{"formula": "MnPdP", "sg": "P4/nmm", "xc": "MACE-MPA-0 (machine-learned potential)", "volume [Å³/atom]": 14.1}